Computed values

BCl3 adsorbed on amorphous SiO2 with 4.1 F per nm² (coverage 0.69 per nm², intact) was studied in rev-vdW-DF2//r2SCAN+rVV10 (remark: not checked against measurements; one small patch, and a learned potential made the glass; the surface is metastable, as it has a lower form; at best metastable, as a reacted form is lower in r2SCAN+rVV10), where its adsorbate binding energy Eb (more negative = stronger binding) equals -0.41 eV. Within rev-vdW-DF2, adsorbed MoCl4 on Mo(110) with preadsorbed NH at 7.1 per nm² (slab cell with a surface area of 1.12 nm²) (remark: this method missed its lab check on clean surfaces; the layer rearranges into a higher form than its reference, and a lower one may exist; it may split as it lands; the layer has a lower arrangement that the search missed; the search may have missed a lower arrangement of the layer) is found to have an adsorption energy ΔE_ads (exothermic negative) of -4.90 eV.